Computed values

Q: What does r²SCAN give for KZr2O2N [P63/mmc]?
A: The density ρ is 5.38 g/cm3, the decomposition energy (negative if stable) is 195 meV/atom, the cohesion energy is 6.11 eV per atom and the DOS at E_F is 0.04 per eV per atom.

Task: estimate the r²SCAN result for Cs₂N₄NbTa [I-4, tetragonal].
Answer: density ρ 5.82 g/cm3, decomposition energy (negative if stable) 2 meV/atom and cohesion energy 5.43 eV per atom